Within r2SCAN+rVV10, Na4Mg2Sn6B9N9Se16 [No. 156] is found to have a formation energy of -1.00 eV/atom.

InGa2N3 [No. 36] was studied in DFT-HSE06, where its formation energy equals -0.31 eV/atom.

Within DFT-r2SCAN, Ti5V7Ge8C8 [No. 164] is found to have a formation energy of -0.55 eV/atom.

Within DFT-r2SCAN, Ba2La2Cu13 [No. 166] is found to have a formation energy of -0.06 eV/atom.

Within DFT-r2SCAN, Nb2VN3 [No. 189] is found to have a formation energy of -1.28 eV/atom.

Within r2SCAN+D4, YSc3Hf5Ge8Se24 [No. 8] is found to have a formation energy of -1.11 eV/atom.

MnTi2O4 [No. 58] was studied in DFT-r2SCAN, where its formation energy equals -2.83 eV/atom.

LaNi4Rh [No. 65] was studied in DFT-r2SCAN, where its formation energy equals -0.29 eV/atom.

Sr2Ta5O9 [No. 123] was studied in DFT-r2SCAN, where its formation energy equals -2.82 eV/atom.

Within DFT-r2SCAN, GeSi [No. 166] is found to have a formation energy of 0.01 eV/atom.

Within r2SCAN+rVV10, Ba4HfTi3O12 [No. 107] is found to have a formation energy of -3.54 eV/atom.

Within r2SCAN+rVV10, cadmium sulfide [No. 194] is found to have a formation energy of -0.69 eV/atom. When CdS (P63mc) is measured, the formation enthalpy is -144 kJ/mol (298 K).

MnFe3N4 [R3m] was studied in DFT-r2SCAN, where its formation energy equals -0.22 eV/atom.

Within r2SCAN+rVV10, CuGe3Se4 [No. 166] is found to have a formation energy of -0.18 eV/atom. Experiment gives CuGe3Se4 (phase not stated) a formation enthalpy of -246 kJ/mol (298 K, EMF).

Within r2SCAN+rVV10, HoErTaB6 [No. 187] is found to have a formation energy of -0.81 eV/atom.

Hf2OsSi2 [No. 12] was studied in DFT-r2SCAN, where its formation energy equals -0.84 eV/atom.

RbBiO3 [C2/m] was studied in r2SCAN+rVV10, where its formation energy equals -1.15 eV/atom.

Y8(CN2)3N6 [No. 162] was studied in HSEsol, where its formation energy equals -1.35 eV/atom.

Within DFT-r2SCAN, Ba3ZnO [No. 63] is found to have a formation energy of -1.08 eV/atom.

Within DFT-r2SCAN, Mo2TcGe3Si3 [No. 67] is found to have a formation energy of -0.29 eV/atom.

TaRe24Al4 [I-43m] (no spin) was studied in DFT-r2SCAN, where its formation energy equals -0.13 eV/atom.

Li2BaGe2N4 [No. 83] was studied in r2SCANh, where its formation energy equals -0.48 eV/atom.

Cs2NdScTe4 [No. 51] was studied in DFT-r2SCAN, where its formation energy equals -1.56 eV/atom.

Na7ZnAlSi3O12 [No. 1] was studied in DFT-r2SCAN, where its formation energy equals -2.48 eV/atom.